Calculated properties

Compound & System & Functional & Remark & Result \\
\hline
amorphous Ga-Zn mixed oxide with a molar Ga-to-Zn ratio of 2:1 & Ga atom (bonded to 4 O; 3.99 Å from the defect) at interstitial H (charge -1; as a hydroxyl; nearest metals Zn at 2.3 Å, Ga at 2.4 Å, Ga at 2.5 Å, Zn at 2.6 Å and Ga at 3.3 Å) & HSE06 on r2SCAN geometries & such values missed their lab check; a learned potential made the glass; it may ionize in a larger cell; metals trap two of the electrons & quadrupole coupling C_Q of ⁷¹Ga -11.4 MHz \\
amorphous Ga-Zn mixed oxide with a molar Ga-to-Zn ratio of 5:1 & Ga atom (neighbours O at 1.80, 1.81 and 1.82 Å; H at 1.66 Å; nearest metal Ga at 3.06 Å; 1.66 Å from the defect) at an O vacancy holding one H (charge +1; as H on metal; the missing O was bonded to 3 Ga and 1 Zn; nearest metals Ga at 1.7 Å, Ga at 2.1 Å, Ga at 2.3 Å, Zn at 2.8 Å and Ga at 3.5 Å) & DFT (r2SCAN) & such values missed their lab check; a learned potential made the glass & quadrupole coupling C_Q of ⁷¹Ga 14.7 MHz; field-gradient asymmetry η 0.57 \\
amorphous 1:4:1 indium-gallium-zinc oxide & Ga atom (bonded to 5 O; 3.39 Å from the defect) at an O vacancy (charge +2; the missing O was bonded to 2 Ga and 1 Zn; nearest metals Ga at 2.1 Å, Ga at 2.4 Å, Ga at 2.8 Å, Ga at 3.0 Å and Zn at 3.2 Å) & LAK on r2SCAN geometries & such values missed their lab check; a learned potential made the glass & quadrupole coupling C_Q of ⁷¹Ga -9.3 MHz \\
amorphous In-Ga mixed oxide with a molar In-to-Ga ratio of 1:5 & Ga atom (bonded to 5 O at 1.85 to 2.30 Å), quenched sample no. 6, free of defects & DFT (r2SCAN) & such values missed their lab check; a learned potential made the glass; the sign means little, as η is near 1 & quadrupole coupling C_Q of ⁷¹Ga -10.1 MHz; field-gradient asymmetry η 0.96 \\
amorphous 1:3:6 indium-gallium-zinc oxide & Ga atom (bonded to 4 O; 2.70 Å from the defect) at an O vacancy holding one H (charge +1; as H on metal; the missing O was bonded to 1 Ga and 3 Zn; nearest metals Zn at 1.7 Å, Zn at 2.1 Å, Ga at 2.7 Å, Zn at 2.7 Å and Ga at 3.5 Å) & DFT (r2SCAN) & such values missed their lab check; a learned potential made the glass & quadrupole coupling C_Q of ⁷¹Ga 31.0 MHz; field-gradient asymmetry η 0.46 \\
Ga$_2$O$_3$ with an amorphous structure & Ga atom (bonded to 4 O; 3.60 Å from the defect) at interstitial H (charge -1; as H on metal; nearest metals Ga at 1.5 Å, Ga at 2.6 Å, Ga at 2.6 Å, Ga at 2.7 Å and Ga at 3.4 Å) & HSE06 on r2SCAN geometries & such values missed their lab check; a learned potential made the glass; usually not the lowest form at this charge & quadrupole coupling C_Q of ⁷¹Ga 11.5 MHz \\
amorphous 3:2:1 indium-gallium-zinc oxide & Ga atom (bonded to 4 O; to 5 O without the defect; 2.28 Å from the defect) at an O vacancy (charge +2; the missing O was bonded to 1 In, 1 Ga and 2 Zn; nearest metals Ga at 2.3 Å, Zn at 2.3 Å, Zn at 2.5 Å, In at 2.6 Å and Zn at 3.1 Å) & HSE06 on r2SCAN geometries & such values missed their lab check; a learned potential made the glass & quadrupole coupling C_Q of ⁷¹Ga -19.8 MHz \\
amorphous Ga-Zn mixed oxide with a molar Ga-to-Zn ratio of 1:2 & Ga atom (bonded to 5 O; 2.47 Å from the defect) at interstitial H (charge +1; as a hydroxyl; nearest metals Ga at 2.5 Å, Zn at 2.6 Å, Zn at 2.7 Å, Ga at 2.8 Å and Zn at 3.0 Å) & DFT (r2SCAN) & such values missed their lab check; a learned potential made the glass; includes a lasting rearrangement of the glass; the sign means little, as η is near 1 & quadrupole coupling C_Q of ⁷¹Ga 10.7 MHz; field-gradient asymmetry η 0.98 \\
amorphous In-Ga oxide (In:Ga = 1:2) & Ga atom (bonded to 5 O; 3.52 Å from the defect) at interstitial H (charge +1; as a hydroxyl; nearest metals Ga at 2.3 Å, In at 2.6 Å, In at 2.6 Å, Ga at 2.7 Å and Ga at 2.7 Å) & LAK on r2SCAN geometries & such values missed their lab check; a learned potential made the glass & quadrupole coupling C_Q of ⁷¹Ga 14.2 MHz \\
amorphous 1:3:2 indium-gallium-zinc oxide & Ga atom (bonded to 4 O; 3.27 Å from the defect) at an O vacancy (charge +2; the missing O was bonded to 1 In, 2 Ga and 1 Zn; nearest metals In at 2.0 Å, Ga at 2.3 Å, Zn at 2.4 Å, Ga at 2.4 Å and In at 2.7 Å) & HSE06 on r2SCAN geometries & such values missed their lab check; a learned potential made the glass; includes a lasting rearrangement of the glass & quadrupole coupling C_Q of ⁷¹Ga -10.5 MHz \\
InGaZnO$_4$ with an amorphous structure & Ga atom (bonded to 4 O; 3.86 Å from the defect) at an O vacancy (charge +2; the missing O was bonded to 1 In and 2 Zn; nearest metals Zn at 2.0 Å, In at 2.2 Å, Zn at 2.4 Å, Ga at 2.7 Å and Ga at 2.7 Å) & LAK on r2SCAN geometries & such values missed their lab check; a learned potential made the glass & quadrupole coupling C_Q of ⁷¹Ga 10.4 MHz \\
amorphous In-Ga mixed oxide with a molar In-to-Ga ratio of 2:1 & Ga atom (bonded to 4 O; 2.77 Å from the defect) at interstitial H (charge +1; as a hydroxyl; nearest metals In at 2.6 Å, In at 2.6 Å, In at 2.8 Å, Ga at 2.8 Å and Ga at 3.0 Å) & DFT (r2SCAN) & such values missed their lab check; a learned potential made the glass & quadrupole coupling C_Q of ⁷¹Ga -14.3 MHz; field-gradient asymmetry η 0.76 \\
amorphous 2:3:1 indium-gallium-zinc oxide & Ga atom (bonded to 4 O at 1.83 to 1.86 Å), quenched sample no. 8, free of defects & HSE06 on r2SCAN geometries & such values missed their lab check; a learned potential made the glass & quadrupole coupling C_Q of ⁷¹Ga 10.4 MHz \\